DFT results

| compound | case | method | remark | result |
|---|---|---|---|---|
| the transition state in the aqueous cleavage of the Ge-H bond of GeH3-H by acid hydrolysis with H3O⁺ | 3 further explicit waters, etchant at 1 mol/L, direct path with no adduct; at this point: Ge-O forms, Ge-H breaks and 2 H transfers | B3LYP-D4/C-PCM | - | internuclear distance of the scissile Ge–H bond to the leaving group 1.791 angstrom; imag. freq. (abs. value) 809 cm⁻¹; bond-forming Ge–O distance 2.259 angstrom; bond angle between the attacking and departing groups 177 ° |
| transition state of the gas-phase oxidative addition Rh(C2H4)2(acac) + GeH4 → RhH(C2H4)2(GeH3)(acac) | singlet path; acac: acetylacetonate | ωB97X-D3(BJ) | - | breaking Ge–H bond length 1.70 angstrom; Ge-H Mayer bond order (breaking bond) 0.52; r(Rh–Ge) for the bond being formed 2.64 angstrom; MBO(Rh···Ge) for the bond being formed 0.46; r(Rh–H) for the bond being formed 1.68 angstrom; MBO(Rh···H) for the bond being formed 0.42 |
| oxidative addition reaction NiCl2 + GeH4 → NiH(GeH3)Cl2 in the gas phase | - | ωB97X-D3(BJ) | spin-contaminated; a species has a lower, rearranged form | distance in the product between the formerly bonded Ge and H atoms 4.01 angstrom; Ge–H Mayer bond order in the product (broken bond) 0.06; distance between the newly bonded Ni and Ge atoms in the product 2.48 angstrom; Mayer bond index for the Ni-Ge bond formed in the product 0.50; distance between the newly bonded Ni and H atoms in the product 1.54 angstrom; Mayer bond index for the Ni-H bond formed in the product 0.59 |
| the transition state of the gas-phase protolysis GeH3I + HI → GeH2I2 + H2 | singlet path | ωB97X-D3(BJ) | - | breaking Ge–H bond length 1.79 angstrom; Ge-H Mayer bond order (breaking bond) 0.36; breaking H–I bond length 2.16 angstrom; H-I Mayer bond order (breaking bond) 0.23; r(Ge–I) for the bond being formed 2.93 angstrom; MBO(Ge···I) for the bond being formed 0.58 |